Simulation summary

polar orthorhombic (Pca2_1) ZrO2, Si on 3.12% of cation sites, uncompensated O vacancies on 3.12% of O sites, fully relaxed, single Zr31SiO62 SQS by r2SCAN+rVV10 => Born effective charge Z* of Si (average) 4.38 e, Born effective charge Z* of Zr (average) 5.25 e, Born effective charge Z* of O (average) -2.70 e
Ti(CH3CH(CH3)O)(NH2) on N/Ti-terminated TiN(100) by r2SCAN+rVV10//rev-vdW-DF2 (remark: the same calculation in rev-vdW-DF2 missed its lab check) => energy of formation from Ti(s), CH4(g), H2O(g), NH3(g) and H2(g) -0.61 eV
the second transition state in the aqueous cleavage of the Ga-O bond of GaF2(H2O)-OGa(OH)2(H2O) (a cluster model of Ga2O3) by H3PO4, 3 further explicit waters, etchant at 1 mol/L, a path on which the metal first binds the new group; at this point: 3 H transfers by ωB97M-V/SMD//B3LYP-D4 => Wiberg bond index of the Ga–O bond to the leaving group 0.41, intrinsic atomic orbital (IAO) charge on the Ga center 1.36 e, IAO partial charge of the leaving oxygen atom -0.81 e
loss of one O atom from adsorbed CH2C(O)CHCCH to the Al/Ir-terminated IrAl(110) surface, leaving CH2CCHCCH* and O* by harmonic transition-state theory on RPBE//rev-vdW-DF2 => log10(k_1/s⁻¹), forward step, T = 200 °C -1.8, log10(k_1/s⁻¹), forward step, T = 300 °C 0.8, log10(k_1/s⁻¹), forward step, T = 400 °C 2.7, common logarithm of the rate constant of the back reaction in s⁻¹ per site, at 300 °C and unit coverages 4.2
the reaction HCOOH* → CHOH* + O* on Ir(211) by optB88-vdW//rev-vdW-DF2 (remark: not checked against measurements) => energy of reaction with all species adsorbed separately -0.57 eV
w-MgS with a 180° domain wall on (21-30), IDB* wall with one kink per 2.5 unit cells, moving by kink propagation, +3% biaxial strain in the basal plane by r2SCAN+rVV10 (remark: not checked against measurements; small changes of the gap are unreliable) => theoretical bandgap (of a single domain, on the supercell's k-mesh) 3.73 eV, theoretical bandgap (with the walls, on the supercell's k-mesh) 3.69 eV, ΔE_v (relative to single domain) 0.04 eV, conduction band minimum relative to that of a single domain 0.00 eV
(0001)-oriented β-Si3N4 covered by NH2 and NH species at respective areal densities of 6.0 and 6.0 per nm², etch step (*N)2(*NH)GeF + HF(g) → (*N)2GeF2···*NH2 (HF adding across the Ge-N back bond (to *NH); Ge in place of the reacting Si atom), supercell cross-section 1.50 nm² by r2SCAN+rVV10 (remark: charges from the smooth valence density) => net Bader charge on the Ge atom involved in the reaction at the transition state 2.29 e, net Bader charge on the N atom involved in the reaction at the transition state -1.71 e, net Bader charge on the F atom involved in the reaction at the transition state -0.81 e, net Bader charge on the H atom involved in the reaction at the transition state 0.58 e
monoclinic HfO2 in P21/c, Cu on Hf's site, in its lowest form at each charge by hybrid DFT (HSE06) (remark: the supercell may bias an open shell's anisotropy; not checked against measurements) => dE_f/dε_∥ ((001) biaxial strain, tension positive, charge state -2, E_F = E_VBM) -124 meV/%, strain coefficient of the formation energy for uniaxial stress along [100], tension positive, charge state q = -2, E_F = VBM -71 meV/%
the gas-phase dissociation Co(CO)3(NO)⁺ → Co(CO)2(NO)⁺ + CO by ωB97M-V//ωB97X-D3(BJ) (remark: not checked against measurements; far from the other functionals; spin-contaminated) => dissociation energy D_0 0.91 eV
GaN in P6_3mc, Mn on Ga's site at the threading mixed (a+c) dislocation, slip vector 1/3⟨11-23⟩, slip plane (1-100), line sense [0001], minimum-energy core found, single defect in a cell 10.4 Å long along the line by HSE06 on r2SCAN geometries (remark: the same calculation in r2SCAN missed its lab check in Si; may not be converged with the cell's size) => dislocation binding energy of the defect with charge 0, positive if attractive 1.73 eV, dislocation binding energy of the defect with charge +2, positive if attractive 2.61 eV, dislocation binding energy of the defect with charge -1, positive if attractive 1.27 eV
gas-phase reaction MnCp(C2Me2)(CO)2 → MnCp(C2Me2)(CO) + CO, C2Me2: 2-butyne by a collision-limit estimate on r2SCAN-D4//PBE0-D3(BJ) (remark: not checked against measurements; a ground state's spin is unsure) => log10 k_∞ (s⁻¹), upper bound, 200 °C 2.0, log10 k_∞ (s⁻¹), upper bound, 300 °C 5.1, log10 k_∞ (s⁻¹), upper bound, 400 °C 7.2
amorphous SiO2 surface with OH at an areal density of 4.1 nm⁻², surface Si atom (bonded to 3 O, and to O of the adsorbate; 1.3 Å below the adsorbate-free surface's top heavy atom) beside reacted benzaldehyde (inserted into a surface Si-O bond), surface coverage 0.69 nm⁻² by r2SCAN ΔSCF on r2SCAN+rVV10 geometries (remark: its lab check passed, but had no case like this; one small patch, and a learned potential made the glass; the surface is metastable, as it has a lower form; other products may be lower) => Si 2p3/2 binding energy (referenced to the vacuum level of the adsorbate-free surface, calibrated to one measured line) 108.94 eV, silicon 2p3/2 core-electron binding energy shift (ΔCEBE) from the same level in the substrate 0.08 eV, initial-state contribution to the Si 2p3/2 core-level shift relative to the substrate peak -0.03 eV, core-hole screening contribution to the Si 2p3/2 BE shift relative to the substrate signal 0.11 eV
wurtzite BeO containing 33.3 at.% zinc relative to total cations, fully relaxed, single Be32Zn16O48 SQS by hybrid DFT (HSE06) (remark: not checked against measurements) => c-axis longitudinal speed of sound under open-circuit conditions 8.87 km s⁻¹
CHCHCHCHCH(ads) on Ni(111) by rev-vdW-DF2 => shortest C–Ni bond length between adsorbate and surface 1.90 Å, r_max(C–C), adsorbate-internal bonds 1.46 Å
GaSb in F-43m, Ge on Sb's site at the antiphase boundary on (110), q = -1, with respect to the same defect in the bulk by r2SCAN (VASP) (remark: not checked against measurements) => E_seg (1.2 Å from the fault midplane, coordinated by 3 Ga + 1 Sb) -0.107 eV, E_site at d = 3.2 Å from the fault center (next to 4 Ga) 0.023 eV, E_site at d = 5.4 Å from the fault center (next to 4 Ga) -0.005 eV
bare (110) face of RuAl, F atom (in F3Si; bonded to Si, and to Ru of the surface) of reacted SiF4 (split into F3Si (on Ru) and F (on Al and Ru)), surface coverage 1.00 nm⁻² by r2SCAN ΔSCF on r2SCAN+rVV10 geometries (remark: its lab check passed, but had no case like this; other products may be lower) => F 1s binding energy (referenced to the Fermi level, calibrated to one measured line) 685.23 eV
hexafluorobutadiene adsorbed on fluorinated β-Ga2O3(010), with 2.9 terminal F and 8.7 bridging F per nm², molecular adsorption, coverage 0.73 nm⁻² by HSE06-D3//r2SCAN+rVV10 (remark: not checked against measurements; the surface is metastable, as it has a lower form) => binding energy to the surface (negative if bound) -0.68 eV
gaseous InMe(SiMe3), name: methyl(trimethylsilyl)indium by ωB97M-V//ωB97X-D3(BJ) (remark: not checked against measurements) => vertical IE 6.23 eV, IE_ad 5.35 eV, vertical electron affinity (VEA) 0.72 eV, electron affinity E(optimized neutral) − E(optimized anion) 1.31 eV, anion vertical detachment energy 1.67 eV
Ge-Sn oxidation reaction of Ge(OH)3-SnH3 (a molecular model of GeSn) with aqueous peroxyacetic acid, 3 additional explicit water molecules, 1 M etchant, stepwise oxidation by ωB97M-V/SMD//B3LYP-D4 (remark: this method missed its lab check; B3LYP-D4 and ωB97M-V disagree, so the saddle may be misplaced) => Gibbs free energy of activation ΔG‡ at 25 °C for the greatest climb from the reactants or any previously reached minimum 98.1 kJ mol⁻¹, per-bond log10 TST rate (rate in s⁻¹) for 1 M etchant at T = 25 °C -4.4, log_10 of the per-bond second-order Eyring rate constant (M⁻¹ s⁻¹) at 25 °C in the dilute limit -4.4
amorphous MoO3 surface bearing 4.1 OH groups per square nanometer, a model of the native oxide on Mo metal, H2O adsorbed on a full inhibitor layer of (dimethylamino)trimethylsilane (bound by SiMe3(NMe2) + H* → SiC3H9* + C2H7N; 2.7 per nm²), supercell area 1.46 nm², p_gas = 10 Pa by transition-state theory on HSE06-D3(BJ)//r2SCAN+rVV10 (remark: r2SCAN+rVV10 missed its lab check on layers' densities and losses; one patch of a glass that a learned potential made) => log10 of the fractional coverage of physisorbed or chemisorbed intact molecules in equilibrium with the gas at 250 °C, not counting reactions -9.3
indium zinc oxide (amorphous, 5 In per 1 Zn), In atom (bonded to 6 O; 3.35 Å from the defect) at an O vacancy holding one H (charge +1; as H on metal; the missing O was bonded to 4 In; nearest metals In at 2.2 Å, In at 2.3 Å, In at 2.5 Å, In at 2.7 Å and Zn at 2.9 Å) by LAK on r2SCAN geometries (remark: such values missed their lab check, which had only other elements; a learned potential made the glass) => ¹¹⁵In quadrupole coupling C_Q (eQV_zz/h) 173 MHz
bare Ru(0001) surface, reaction [C4H9S]* + HfI4 → I* + [C4H9S]HfI3 at a full inhibitor layer of butanethiol (bound by BuSH → C4H9S* + ½ H2; 5.7 per nm²), simulation cell cross-section 1.57 nm² by rev-vdW-DF2//r2SCAN+rVV10 (remark: not checked against measurements) => energy of the adsorbed products relative to the separated reactants -0.36 eV
amorphous In-Zn oxide (In:Zn = 1:5), Zn atom (bonded to 4 O; 1.98 Å from the defect) at an O vacancy (charge +2; the missing O was bonded to 4 Zn; nearest metals Zn at 2.0 Å, Zn at 2.4 Å, Zn at 2.4 Å, Zn at 2.5 Å and Zn at 3.2 Å) by HSE06 on r2SCAN geometries (remark: such values missed their lab check; a learned potential made the glass; includes a lasting rearrangement of the glass; the sign means little, as η is near 1) => ⁶⁷Zn quadrupole coupling constant (C_Q) 15.8 MHz
the gas-phase dissociation ReO2Cl3 → ReO2Cl2 + Cl by B2GP-PLYP-D3(BJ)//ωB97X-D3(BJ) (remark: not checked against measurements) => bond dissociation energy D_0 2.16 eV